Simulation summary

Formula, Symmetry, Theory, Result
Ag2 Al1 In1 Se4, I-4, DFT (PBEsol), C33 67.62 GPa; C44 21.36 GPa; Voigt-Reuss-Hill Poisson ratio ν_VRH 0.372; aggregate compressional wave velocity VP 3.811 km/s; transverse sound velocity vt of the polycrystalline aggregate 1.718 km/s; Debye temperature (elastic) 195.6 K
Cu8 Ni1, I4/mmm, DFT (PBEsol), C33 218.8 GPa; C44 104.7 GPa; Voigt-Reuss-Hill Poisson ratio ν_VRH 0.333; aggregate compressional wave velocity VP 5.308 km/s; transverse sound velocity vt of the polycrystalline aggregate 2.655 km/s; Debye temperature (elastic) 396.5 K
Hg1 S1 Te4 Zn4, I-4, PBE0-1/3, C33 73.90 GPa; C44 32.88 GPa; Voigt-Reuss-Hill Poisson ratio ν_VRH 0.297; aggregate compressional wave velocity VP 3.767 km/s; transverse sound velocity vt of the polycrystalline aggregate 2.023 km/s; Debye temperature (elastic) 222.1 K
ordered Mg0.5Hg0.5S, I-42d, DFT (PBEsol), C33 73.77 GPa; C44 24.90 GPa; Voigt-Reuss-Hill Poisson ratio ν_VRH 0.370; aggregate compressional wave velocity VP 4.008 km/s; transverse sound velocity vt of the polycrystalline aggregate 1.823 km/s; Debye temperature (elastic) 212.5 K
Ba2RuRhSn2, P-4m2, r2SCAN meta-GGA, C33 34.06 GPa; C44 12.56 GPa; Voigt-Reuss-Hill Poisson ratio ν_VRH 0.254; aggregate compressional wave velocity VP 3.113 km/s; transverse sound velocity vt of the polycrystalline aggregate 1.788 km/s; Debye temperature (elastic) 192.3 K
Pt2ZrS4Te2, P3m1, r2SCAN+rVV10, C33 31.45 GPa; C44 19.03 GPa; Voigt-Reuss-Hill Poisson ratio ν_VRH 0.217
As1 In3 P2, P-4m2, DFT (PBEsol), C33 89.03 GPa; C44 40.01 GPa; Voigt-Reuss-Hill Poisson ratio ν_VRH 0.293; empirically estimated Vickers hardness 4.570 GPa; aggregate compressional wave velocity VP 4.516 km/s; transverse sound velocity vt of the polycrystalline aggregate 2.444 km/s
O1 Pd1 Ti2 Zr1, I4/mcm, DFT (PBEsol), C33 284.6 GPa; C44 41.15 GPa; Voigt-Reuss-Hill Poisson ratio ν_VRH 0.350; aggregate compressional wave velocity VP 6.050 km/s; transverse sound velocity vt of the polycrystalline aggregate 2.908 km/s; Debye temperature (elastic) 400.9 K